Calculated properties

- abstraction reaction CuCl(g) + GeH3(g) → Cu(g) + GeH3Cl(g): transition-state theory with Eckart tunneling on PW6B95-D3(BJ)//ωB97X-D3(BJ) (remark: not checked against measurements; overstated, as the saddle lies below the reactants) log10 of the rate constant in cm³ molecule⁻¹ s⁻¹ (100 °C, high-pressure limit) -9.5, log10 of the rate constant in cm³ molecule⁻¹ s⁻¹ (200 °C, high-pressure limit) -9.4, log10 of the rate constant in cm³ molecule⁻¹ s⁻¹ (300 °C, high-pressure limit) -9.4, log10 of the rate constant in cm³ molecule⁻¹ s⁻¹ (400 °C, high-pressure limit) -9.6
- (-201)-cut slab of θ-Al2O3 (C2/m) with 6 cationic layers and vacuum on both sides, indexed with a = 11.8 Å, b = 2.9 Å, c = 5.6 Å, (2×1) slab, each surface with 2 adsorbed HF per 41 Å²: one-shot HSE06 on r²SCAN+rVV10 orbitals and geometries (remark: not checked against measurements; sensitive to the arrangement of H) change in ionisation energy from the bare film (from the bulk band edge, mean of both faces) -1.75 eV
- rock-salt ZnO supercell with 1 of its 16 Zn atoms replaced by Be, sp. gr. R3m, zero applied stress, pseudo-cubic basis with c ≥ b ≥ a: r²SCAN+rVV10 (remark: this method missed its lab check) soft-mode frequency along a 269 cm-1, soft-mode frequency along b 269 cm-1, soft-mode frequency along c 269 cm-1, soft-mode share of the ionic permittivity along a 0.23, soft-mode share of the ionic permittivity along b 0.23, soft-mode share of the ionic permittivity along c 0.23
- amorphous In-Ga-Zn oxide (In:Ga:Zn = 3:2:1), O atom (bonded to 3 In and 1 Zn; 2.78 Å from the defect) at an O vacancy with one H 3.5 Å away (charge -1; as H on metal; the missing O was bonded to 1 Ga and 3 Zn; the metals nearest to the vacant site are Zn at 1.5 Å, Ga at 1.7 Å, Zn at 2.0 Å, In at 3.3 Å and Ga at 3.5 Å): DFT (r2SCAN) (remark: such values missed their lab check; a learned potential made the glass; metals trap two of the electrons, and in HSE06 such forms are almost never as stable as charge +1; the sign means little, as η is near 1) quadrupole coupling C_Q of ¹⁷O -1.69 MHz, field-gradient asymmetry η 0.99
- GaP, P on the Ga site, charge +1, Td symmetry, local vibrational mode: the 2nd highest of 2, 3-fold degenerate, in a phonon gap: RPBE at r²SCAN's lattice (remark: its lab check passed, but had no case like this; the cell may be too small) harmonic wavenumber (64-site cell, one k-point) 281 cm-1
- amorphous In-Ga-Zn oxide (In:Ga:Zn = 4:1:1), Ga atom (bonded to 5 O; 3.28 Å from the defect) at an O vacancy holding two H (charge +2; as one H on metal and a hydroxyl; the missing O was bonded to 3 In and 1 Zn; nearest metals In at 2.1 Å, In at 2.3 Å, Zn at 2.3 Å, In at 2.6 Å and Ga at 3.3 Å): LAK on r²SCAN geometries (remark: such values missed their lab check; a learned potential made the glass; the sign means little, as η is near 1) quadrupole coupling C_Q of ⁷¹Ga -16.4 MHz
- reaction Ir(EtCp)(chd)* → Ir(cyclo[CH2CHCHCHCHCH])(EtCp)* + H* on Ir(111) precovered with 5.6 CO per nm², 1.61 nm² cell, chd: 1,3-cyclohexadiene: r²SCAN+rVV10//rev-vdW-DF2 (remark: the same calculation in rev-vdW-DF2 missed its lab check on clean surfaces' barriers) activation barrier from the adsorbed reactant 0.64 eV, energy of the transition state less that on the clean surface, both relative to the gas 0.14 eV
- InAl3P4 (P-43m), S on P's site, an ordered alloy: hybrid DFT (HSE06) (remark: this method missed its lab check) highest stable charge 1 e, lowest stable charge 0.00 e
- gaseous NbCl5(thf), name: pentachloro(tetrahydrofuran)niobium: G0W0@ωB97X-D3(BJ)//ωB97X-D3(BJ) (remark: not checked against measurements) binding energy of occupied level 25 (counted from the highest, with levels of like energy grouped) 24.4 eV, binding energy of occupied level 26 (counted from the highest, with levels of like energy grouped) 24.6 eV, binding energy of occupied level 27 (counted from the highest, with levels of like energy grouped) 24.7 eV, binding energy of occupied level 28 (counted from the highest, with levels of like energy grouped) 25.3 eV, binding energy of occupied level 29 (counted from the highest, with levels of like energy grouped) 25.7 eV, binding energy of occupied level 30 (counted from the highest, with levels of like energy grouped) 33.1 eV
- Ti-on-Al substitutional defect at a CsCl-type NiAl Σ5 (210)[001] symmetric tilt CSL boundary, with 2.73 solute atoms per square nanometre: r²SCAN + Landauer transport (remark: this method missed its lab check on pure metals' clean boundaries; may not be converged) specific resistance added to the clean boundary's 0.178 fΩ m², specific resistance 0.996 fΩ m², mean electron reflection probability 50.3 %, Landauer conductance per area 0.5056 ×10¹⁵ S/m²
- hydroxyl-terminated hexagonal La2O3(0001) with a surface OH density of 10.0 nm⁻², reaction O-TiCl3* + H2O → O-TiCl2(OH)* + HCl (co-reactant's ligand exchange; following O-H* + TiCl4 → O-TiCl3* + HCl; the grafted Ti is bonded to one O and two OH of the surface), slab model with a 1.20 nm² lateral cell: transition-state theory on rev-vdW-DF2//r²SCAN+rVV10 (remark: r2SCAN+rVV10 missed its lab check on barriers; the barrier may be largely the molecule's release from another site; the products lie above the transition state) log10 of the rate of crossing the barrier in s⁻¹ (from the gas at 1 Torr, per free site, 200 °C) 2.9, log10 of the rate of crossing the barrier in s⁻¹ (from the gas at 1 Torr, per free site, 300 °C) 2.9, log10 of the rate of crossing the barrier in s⁻¹ (from the gas at 1 Torr, per free site, 400 °C) 3.0, log10 of the rate constant of crossing the barrier in s⁻¹ (from the adsorbed state, 100 °C) 2.3, log10 of the rate constant of crossing the barrier in s⁻¹ (from the adsorbed state, 200 °C) 4.7, log10 of the rate constant of crossing the barrier in s⁻¹ (from the adsorbed state, 300 °C) 6.3
- amorphous oxide of In and Zn in the atomic ratio 1:5, O atom (bonded to 1 In and 3 Zn; 3.01 Å from the defect) at an O vacancy (charge 0; the missing O was bonded to 2 In and 2 Zn; nearest metals In at 1.5 Å, Zn at 2.0 Å, In at 2.5 Å, Zn at 2.5 Å and Zn at 3.3 Å): LAK on r²SCAN geometries (remark: such values missed their lab check; a learned potential made the glass; includes a lasting rearrangement of the glass) quadrupole coupling C_Q of ¹⁷O -2.07 MHz
- cubic Sc2O3 (Ia-3), N on O's site next to a vacancy of Sc, in its lowest form at each charge: hybrid DFT (HSE06) (remark: not checked against measurements) relaxation volume (charge +2, Fermi level at the valence band top) 4.6 Å³, relaxation volume (charge +2, Fermi level at the conduction band bottom) 7.2 Å³, slope of the formation energy with tensile biaxial strain in the (001) plane (charge +2, Fermi level at the valence band top, minimum over orientations) -71 meV/%, slope of the formation energy with tensile biaxial strain in the (001) plane (charge +2, Fermi level at the valence band top, maximum over orientations) -45 meV/%, slope of the formation energy with tensile strain under uniaxial stress along [110] (charge +2, Fermi level at the valence band top, minimum over orientations) -50 meV/%, slope of the formation energy with tensile strain under uniaxial stress along [110] (charge +2, Fermi level at the valence band top, maximum over orientations) 16 meV/%
- an adlayer of Me-amd on Al/Ru-terminated RuAl(110), 1.77 nm² cell, Me-amd: N,N'-dimethylacetamidinate: rev-vdW-DF2 (remark: a forced packing, past saturation) work function (3.9 per nm²) 2.68 eV, mean Bader charge per adsorbate (3.9 per nm²) -0.65 e
- clean m-ZrO2(-111), N atom (bonded to N and O) of intact adsorbed N2O, surface coverage 0.75 nm⁻²: PBEsol ΔSCF on r²SCAN+rVV10 geometries (remark: not checked against measurements; less sure, as electrons probably drifted into a level that the hole pulls down) core-level N 1s binding-energy shift (relative to N bonded to N and O in gaseous N2O) -1.73 eV
- HfO2(001) (monoclinic, hydroxylated, bridging OH at 7.6 nm⁻²), Ta atom (in C12H29N3Ta; bonded to 3 N, and to 3 O of the surface) of the adsorbed product of the step O-H* + Ta(NtBu)(NEt2)3 → O-Ta(NtBu)(NEt2)2* + HNEt2, surface coverage 0.95 nm⁻²: r²SCAN+rVV10 (remark: the product may have lower forms) shortest bond length Ta-N 1.78 Å, longest bond length Ta-N 2.14 Å, shortest bond length Ta-O (to the surface) 2.16 Å, longest bond length Ta-O (to the surface) 2.33 Å, height above the adsorbate-free surface's top heavy atom 1.3 Å
- intermediate formed during F⁻-induced Sc–N scission of the ScN model cluster Sc(OH)F(H2O)-NHSc(OH)2(H2O) in water, 3 further explicit waters, etchant at 1 mol/L, a path on which the metal first binds the new group; at this point: with the bond whole and a new group other than water on the metal: ωB97M-V/SMD//B3LYP-D4 Sc-N Wiberg bond order (bond to the leaving group) 0.37, intrinsic atomic orbital charge on the central Sc 1.38 e, intrinsic atomic orbital charge on the leaving N -1.04 e
- gas-phase dissociation V(NMe2)⁺ → V + NMe2⁺ (rearranged): ωB97M-V//ωB97X-D3(BJ) (remark: not checked against measurements; a ground state's spin is unsure) dissociation energy at 0 K 2.46 eV
- added oxygen atom in amorphous Ta4N5, averaged over cells, tunneling neglected: PBEsol + harmonic transition-state theory on rescaled r²SCAN geometries and vibrations (remark: not checked against measurements; a most stable site has a host atom moved to another place, and a lower one may have been missed; a lower path may have been missed; for H in metallic glasses such barriers are mostly above the measured ones; a learned potential made the glass; may be off by several orders of magnitude) log10 of the diffusivity in m²/s (25 °C) -66.1, log10 of the diffusivity in m²/s (100 °C) -54.2, log10 of the diffusivity in m²/s (400 °C) -33.0
- 4H-SiC, vanadium atom occupying a Si lattice site next to a C vacancy, 4H polytype, charge +1, spin 1, on the hexagonal site of C and the hexagonal site of Si, about C3v symmetry: hybrid DFT (HSE06) net spin on all the C atoms 0.04 electrons, net spin on all the Si atoms 0.20 electrons, net spin on all the V atoms 1.76 electrons
- BN (F-43m), C–Si defect pair (C_B–Si_B), charge +1, spin 1/2, about Cs symmetry, nucleus: B with 4 N at 1.54 to 1.57 Å, 2.32 Å from the atom with the most spin, mean of 2 alike: hybrid DFT (HSE06) (remark: this charge is never the stable one; in a test radical the isotropic part was over 25% off the all-electron value) principal ¹¹B hyperfine value (smallest in size) 17.6 MHz, principal ¹¹B hyperfine value (middle in size) 19.4 MHz, principal ¹¹B hyperfine value (largest in size) 23.1 MHz, core-polarization part of the isotropic ¹¹B hyperfine coupling -0.71 MHz
- Pd (Fm-3m), F migration by the interstitial mechanism: PBEsol on rescaled r²SCAN geometries (remark: not checked against measurements; run without spin, though r2SCAN would give the crystal moments) migration barrier for diffusion in three dimensions (without zero-point energy) 0.33 eV, migration barrier for diffusion in three dimensions (with zero-point energy from r2SCAN) 0.32 eV
- Si, Bi–N defect pair (Bi_Si–N_i), total spin moment of 0 μB in the +2 charge state and 1 μB in the +1 charge state: hybrid DFT (HSE06) transition level above valence band (+2/+1) 0.16 eV, transition level below conduction band (+2/+1) 0.98 eV
- substrate-free HfO2 film with a thickness of 6 cation layers, cut parallel to the (100) plane of the polar Pca21 crystal, clean 1×2 slab, polar direction c, 1 V_O and 1 substitutional Ca on Hf sites per 51 Å² cell, dopants in cation layer 1 (surface): r²SCAN+rVV10 (remark: not checked against measurements; the doped film is only metastable) mean effective coordination number of Ca 3.3, mean bond length of Ca 2.242 Å, mean Bader charge of Ca 1.60 e, shortest distance from Ca to O vacancy 2.41 Å, mean change in the bond vectors far from the dopants 0.02 Å
- reaction Al(acac)I2* → AlI2* + acac* on Al/Cu-terminated θ-CuAl2(101), acac: acetylacetonate: harmonic transition-state theory on RPBE//rev-vdW-DF2 (remark: the path may rise further; a lower minimum than the products' lies just after the saddle; only an estimate, as no saddle converged) log10 of the backward rate constant in s⁻¹ (300 °C, per site at unit coverages) 6.6
- single Ti adatom on bare CoSi2(111), ending in a Si-Co-Si trilayer: r²SCAN+rVV10 (remark: this method missed its lab check on metal adatoms) adsorption energy from the free atom (negative if bound) -6.476 eV
- gaseous PF3, name: phosphorus trifluoride: binary-encounter-Bethe (BEB) theory on G0W0 levels//ωB97X-D3(BJ) (remark: not checked against measurements) electron energy at the peak of the ionization cross section 108 eV
- amorphous In2O3, In atom (bonded to 5 O at 2.06 to 2.26 Å), sample 6, generated by quenching, no defect introduced: DFT (r2SCAN) (remark: such values missed their lab check, which had only other elements; a learned potential made the glass) quadrupole coupling C_Q of ¹¹⁵In 91 MHz, field-gradient asymmetry η 0.74
- alpha-quartz GeO2 (P3121), Al–F defect pair (Al_Ge–F_O), charge +1, spin 1/2, about C1 symmetry, nucleus: O with 1 Al at 1.82 Å and 1 Ge at 1.84 Å, with the most spin: hybrid DFT (HSE06) (remark: HSE06, which gave the structure, may spread the hole too far) net p spin on the atom (in its PAW sphere) 0.652 electrons
- amorphous oxide with a metal composition of In:Ga:Zn = 5:1:3, O atom (bonded to 4 In at 2.14 to 2.29 Å), sample 5, generated by quenching, no defect introduced: DFT (r2SCAN) (remark: such values missed their lab check; a learned potential made the glass; the sign means little, as η is near 1) quadrupole coupling C_Q of ¹⁷O 3.78 MHz, field-gradient asymmetry η 0.90
- adlayer of PtCp on Pt(111), slab area 1.69 × 10⁻¹⁴ cm² per cell: rev-vdW-DF2 (remark: not checked against measurements; at best metastable in rev-vdW-DF2; a forced packing, past saturation) mean formation energy per adsorbate (5.9 per nm², against Pt(s), CH4(g) and H2(g)) 6.21 eV
- H_i close to the Ge(001)–SiO2 boundary, d = 7.2 Å into Ge from interface 2, 2-fold Ge coordination for q = +1, 1-fold for q = -1: HISS (remark: one site in one model; the same calculation in HSE06 missed its lab check) transition level above valence band of Ge (+1/-1) 0.59 eV